Computed values

We ran r2SCAN meta-GGA on an O atom (bonded to 1 Ga and 2 Zn; 3.83 Å from the defect) at an O vacancy holding two H (charge +2; as one H on metal and a hydroxyl; the missing O was bonded to 3 Ga; nearest metals Ga at 1.6 Å, Ga at 2.1 Å, Ga at 2.7 Å, Ga at 2.9 Å and In at 3.4 Å) in amorphous InGaZnO4 quenched at 3 K/ps (remark: not checked against measurements; a learned potential made the glass; includes a lasting rearrangement of the glass; without the cell's charged background, about 0.2 eV higher per unit of positive charge; with the core hole its sign may differ) and found that its initial-state contribution to the O 1s binding energy shift from the average over O atoms in the defect-free film is -0.38 eV and its O 1s binding energy shift in the initial-state approximation, relative to the same atom without the defect is -0.09 eV.